crystal & case & theory & length of the new Si-Ga bond in the product [Å] & length of the new Si-H bond in the product [Å] \\
\hline
GaN(0001):H & reaction SiH4(g) + H* → SiH3* + H2(g) (exchange with a surface group; the molecule's Si atom gives one of its own H atoms to the leaving group, and takes the surface's) at a surface Ga atom, H on three top atoms in four, 1.05 nm² cell & r2SCAN+rVV10 & 2.40 & 1.51 \\